First-principles data

Task: estimate the DFT-HSE06 result for the (010) surface of Ag2Cu3In (Cm) (4.6 Å film).
Answer: theoretical band gap 0.00 eV